Sn4TeSeS6 (C2), 2 + 2 superlattice by PBEsol => volume 29.3 Å^3/atom